DFT results

Q: What does HSE06 hybrid DFT give for the point defect Mn(Sn) in non-crystalline ZnSnO (atomic ratio Zn:Sn:O = 20:20:60) (mean over sites) (remark: this method missed its lab check; a learned potential made the glass)?
A: The vertical level above valence band (charge -1 to 0) is 0.25 eV, the vertical level below conduction band (charge -1 to 0) is 2.25 eV, the vertical level above valence band (charge -2 to -1) is 1.61 eV and the vertical level below conduction band (charge -2 to -1) is 0.90 eV.

Task: estimate the HSE06 hybrid DFT result for the point defect V(O) in non-crystalline SiNO (atomic ratio Si:N:O = 40:40:20) (mean over sites) (remark: this method missed its lab check in oxides; a learned potential made the glass; only 5 of 12 sites gave a value).
Answer: vertical level above valence band (charge 0 to +1) -0.26 eV and vertical level below conduction band (charge 0 to +1) 4.92 eV

Task: estimate the HSE06 hybrid DFT result for Cr on Al's site in amorphous Al2O3 (mean over sites) (remark: this method missed its lab check; a learned potential made the glass; only 2 of 6 sites gave a value).
Answer: vertical level above valence band (charge +3 to +2) 1.39 eV and vertical level below conduction band (charge +3 to +2) 4.08 eV

Task: estimate the HSE06 hybrid DFT result for Cr on Hf's site in amorphous HfSiO4 (mean over sites) (remark: this method missed its lab check; a learned potential made the glass).
Answer: vertical level above valence band (charge +2 to +1) 2.01 eV, vertical level below conduction band (charge +2 to +1) 3.95 eV, vertical level above valence band (charge +1 to 0) 2.63 eV, vertical level below conduction band (charge +1 to 0) 3.30 eV, vertical level above valence band (charge 0 to +1) -0.03 eV and vertical level below conduction band (charge 0 to +1) 5.98 eV

Task: estimate the HSE06 hybrid DFT result for the point defect Bi(Ta) in non-crystalline TaO (atomic ratio Ta:O = 28.6:71.4) (mean over sites) (remark: this method missed its lab check; a learned potential made the glass).
Answer: vertical level above valence band (charge -1 to 0) 0.45 eV

Q: What does HSE06 hybrid DFT give for the point defect C(i) in non-crystalline Si3N4 (mean over sites) (remark: this method missed its lab check in oxides; a learned potential made the glass; only 3 of 6 sites gave a value)?
A: The vertical level above valence band (charge -2 to -3) is 4.70 eV and the vertical level below conduction band (charge -2 to -3) is -0.53 eV.

Q: What does HSE06 hybrid DFT give for the point defect Pd(Ti) in non-crystalline TiO (atomic ratio Ti:O = 33.3:66.7) (mean over sites) (remark: this method missed its lab check; a learned potential made the glass)?
A: The vertical level above valence band (charge -1 to 0) is 0.77 eV and the vertical level below conduction band (charge -1 to 0) is 3.47 eV.

Task: estimate the HSE06 hybrid DFT result for the point defect Au(i) in non-crystalline LaAlO (atomic ratio La:Al:O = 20:20:60) (mean over sites) (remark: this method missed its lab check; a learned potential made the glass; often inside a band).
Answer: vertical level above valence band (charge +1 to +2) -0.31 eV and vertical level below conduction band (charge +1 to +2) 5.56 eV

Task: estimate the HSE06 hybrid DFT result for the point defect Cu(Ga) in non-crystalline GaO (atomic ratio Ga:O = 40:60) (mean over sites) (remark: this method missed its lab check; a learned potential made the glass; only 1 of 6 sites gave a value).
Answer: vertical level above valence band (charge 0 to +1) -0.14 eV and vertical level below conduction band (charge 0 to +1) 3.83 eV

Task: estimate the HSE06 hybrid DFT result for the point defect Mn(Sn) in non-crystalline SnO (atomic ratio Sn:O = 33.3:66.7) (mean over sites) (remark: this method missed its lab check; a learned potential made the glass).
Answer: vertical level above valence band (charge -1 to 0) 0.71 eV, vertical level below conduction band (charge -1 to 0) 1.62 eV, vertical level above valence band (charge -2 to -1) 1.79 eV and vertical level below conduction band (charge -2 to -1) 0.50 eV

Q: What does HSE06 hybrid DFT give for the point defect Ni(Ga) in non-crystalline InGaZnO (atomic ratio In:Ga:Zn:O = 14.3:14.3:14.3:57.1) (mean over sites) (remark: this method missed its lab check; a learned potential made the glass; only 2 of 6 sites gave a value)?
A: The vertical level above valence band (charge 0 to +1) is -0.19 eV and the vertical level below conduction band (charge 0 to +1) is 2.93 eV.

Task: estimate the HSE06 hybrid DFT result for the point defect C(i) in non-crystalline TeO (atomic ratio Te:O = 33.3:66.7) (mean over sites) (remark: this method missed its lab check; a learned potential made the glass; only 1 of 6 sites gave a value).
Answer: vertical level above valence band (charge +4 to +3) 3.15 eV, vertical level below conduction band (charge +4 to +3) 0.85 eV, vertical level above valence band (charge +1 to +2) 1.42 eV, vertical level below conduction band (charge +1 to +2) 2.45 eV, vertical level above valence band (charge +1 to 0) 2.60 eV and vertical level below conduction band (charge +1 to 0) 1.30 eV

Q: What does HSE06 hybrid DFT give for the point defect Cu(Hf) in non-crystalline HfO (atomic ratio Hf:O = 33.3:66.7) (mean over sites) (remark: this method missed its lab check; a learned potential made the glass)?
A: The vertical level above valence band (charge -1 to -2) is 2.75 eV, the vertical level below conduction band (charge -1 to -2) is 2.87 eV, the vertical level above valence band (charge -2 to -1) is 0.52 eV and the vertical level below conduction band (charge -2 to -1) is 5.11 eV.

Q: What does HSE06 hybrid DFT give for the point defect Si(O) in non-crystalline SiNO (atomic ratio Si:N:O = 36.4:18.2:45.5) (mean over sites) (remark: this method missed its lab check in oxides; a learned potential made the glass; HSE06 spreads holes too much in silica)?
A: The vertical level above valence band (charge -1 to 0) is 2.17 eV, the vertical level below conduction band (charge -1 to 0) is 3.29 eV, the vertical level above valence band (charge -2 to -1) is 3.54 eV and the vertical level below conduction band (charge -2 to -1) is 1.87 eV.

Q: What does HSE06 hybrid DFT give for the point defect Cu(i) in non-crystalline AlNO (atomic ratio Al:N:O = 42.9:14.3:42.9) (mean over sites) (remark: this method missed its lab check in oxides; a learned potential made the glass)?
A: The vertical level above valence band (charge -1 to 0) is 1.93 eV and the vertical level below conduction band (charge -1 to 0) is 2.65 eV.

Q: What does HSE06 hybrid DFT give for the point defect O(i) in non-crystalline AlSiO (atomic ratio Al:Si:O = 25:12.5:62.5) (mean over sites) (remark: this method missed its lab check; a learned potential made the glass; HSE06 spreads holes too much in silica; only 1 of 6 sites gave a value)?
A: The vertical level above valence band (charge -1 to 0) is -0.07 eV and the vertical level below conduction band (charge -1 to 0) is 5.75 eV.

Task: estimate the HSE06 hybrid DFT result for the point defect Mn(W) in non-crystalline WO (atomic ratio W:O = 25:75) (mean over sites) (remark: this method missed its lab check; a learned potential made the glass; only 2 of 6 sites gave a value).
Answer: vertical level above valence band (charge -3 to -4) 4.43 eV and vertical level below conduction band (charge -3 to -4) -0.75 eV

Q: What does HSE06 hybrid DFT give for the point defect I(O) in non-crystalline SiO (atomic ratio Si:O = 33.3:66.7) (mean over sites) (remark: this method missed its lab check; a learned potential made the glass; HSE06 spreads holes too much in silica; only 1 of 6 sites gave a value)?
A: The vertical level above valence band (charge 0 to +1) is 2.19 eV, the vertical level below conduction band (charge 0 to +1) is 5.28 eV, the vertical level above valence band (charge 0 to -1) is 6.95 eV and the vertical level below conduction band (charge 0 to -1) is 0.53 eV.

Task: estimate the HSE06 hybrid DFT result for the point defect Se(O) in non-crystalline HfSiNO (atomic ratio Hf:Si:N:O = 18.2:18.2:18.2:45.5) (mean over sites) (remark: this method missed its lab check in oxides; a learned potential made the glass; only 2 of 6 sites gave a value).
Answer: vertical level above valence band (charge 0 to +1) 0.27 eV and vertical level below conduction band (charge 0 to +1) 3.98 eV

Task: estimate the HSE06 hybrid DFT result for the point defect Pt(i) in non-crystalline LaSiO (atomic ratio La:Si:O = 18.2:18.2:63.6) (mean over sites) (remark: this method missed its lab check; a learned potential made the glass; only 2 of 6 sites gave a value).
Answer: vertical level above valence band (charge +4 to +3) 3.80 eV and vertical level below conduction band (charge +4 to +3) 2.03 eV

Q: What does HSE06 hybrid DFT give for the point defect Al(i) in non-crystalline SrTiO (atomic ratio Sr:Ti:O = 20:20:60) (mean over sites) (remark: this method missed its lab check; a learned potential made the glass; only 3 of 6 sites gave a value)?
A: The vertical level above valence band (charge +2 to +3) is 1.68 eV and the vertical level below conduction band (charge +2 to +3) is 3.13 eV.